1. tetragonal OsNb8 (I4/mmm), (301) slab: r2SCAN workfunction 4.5 eV
2. orthorhombic AgAsSe (Pnma): r²SCAN+rVV10 current spin polarization P (majority minus minority) 0.00 %, square root of the Fermi-surface average of v_F² 3.41 10⁵ m/s, lowest plasma frequency ωp along any direction 0.52 eV, ρλ 189.8 10⁻¹⁶ Ω m², ρλ along the best axis 88.4 10⁻¹⁶ Ω m², resistivity scaling figure of merit ρ0 × λ (worst axis) 538.6 10⁻¹⁶ Ω m²